Q: What does PBEsol on rescaled r2SCAN geometries (VASP) give for aluminum occupying the carbon site at a single Shockley fault with (3,1) stacking on the (0001) plane of CSi in P6_3mc (4H, Zhdanov indices toward the Si-face, defect charge -1, vs. its bulk cubic site on the low-energy side of the polar SF) (remark: not checked against measurements; uncertain by about 0.005 eV from the potential step across the fault)?
A: The site energy (0.9 Å from the fault's middle towards the cation face, in cubic stacking) is -0.087 eV and the site energy (1.6 Å from the fault's middle towards the anion face, in cubic stacking) is 0.010 eV.